Compound  Case  Method  Remark  Mean Cl-Ir ICOHP (added Cl bonded to 3 Ir, in an hcp hollow) [eV]  Mean Cl-Ir bond order ICOBI (added Cl bonded to 3 Ir, in an hcp hollow)
Ir(111), with a quarter layer of O in fcc hollows (2×2), after adsorbing 7.9 Cl per nm²  surface area of 1.02 nm² per cell  r²SCAN+rVV10  from a provisional projection  -1.60  0.24